Calculated properties

- CaFeSbO5 in C2/c, No. 15, neutral calcium vacancy (V_{Ca}), supercell of 32 atoms: PBEsol+DMFT largest lasting moment of a d shell in the paramagnet 4.613 μB, largest instantaneous moment of a d shell 4.649 μB
- ordered Hf2.5Ti0.5Rh2 in P4/mmm, No. 123, (110) slab, 9.2 Å thick: r²SCAN theoretical band gap 0.00 eV
- Hf4NbN4 (hafnium niobium nitride) in I4/m, No. 87, (001) slab, 6.8 Å thick: r²SCAN work function 2.99 eV
- Sc4Ga2O (scandium gallium oxide) in I4/mmm, No. 139, (100) slab, 4.2 Å thick: LDA (remark: doubtful: it includes the strain energy of another functional's geometry) surface energy 1.44 J/m²
- Ga3AlPSb3 in P3m1, No. 156, (11-20) slab, 10.5 Å thick: LDA electron affinity 4.01 eV
- MgAc2O4 (magnesium actinium oxide) in I4/mmm, No. 139, (100) slab, 5.9 Å thick: HSE theoretical band gap 2.41 eV
- Y-Ni-Al-Ga compound YNiAlGa in Cmc2_1, No. 36: r2SCAN+rVV10 formation energy -0.70 eV per atom
- Sr4Ni4Sb3AsN2 in P1, No. 1: HSE (remark: doubtful: it includes the strain energy of another functional's geometry) formation energy -0.56 eV per atom